CCSD(T)//ωB97X-D3(BJ) run on gas-phase dissociation SbHMe → SbMe + H (remark: not checked against measurements) finished: energy required to break the bond at T = 0 K = 2.58 eV